Computed values

Calculations on ZrNbSi in Pnma, No. 62 with DFT (r2SCAN) yield a crystallographic density D_x of 6.51 g/cm³, an energy above the lowest-energy combination of other phases of -51 meV per atom, a cohesive energy of the solid of 6.39 eV per atom and a total DOS at the Fermi energy of 0.56 per eV per atom.
Calculations on Ti2VMo2 in R-3m, No. 166 with DFT (r2SCAN) yield a ΔH_f of -0.1 eV per atom.